Calculated properties

compound & symmetry & system & theory & energy relative to the unstrained cell [meV/atom] & uniaxial stress, positive in tension [GPa] \\
\hline
Hf3NbO8 & I-42m & ε_[001] = -1%, uniaxial & DFT-PBE & 1.089 & -2.675 \\